GW (G0W0@PBEsol) run on HgMg3S4 (P3m1) finished: calculated electronic band gap = 2.04 eV
PBEsol run on Au2PdInSn4 (P2/m) finished: calculated electronic band gap = 0.00 eV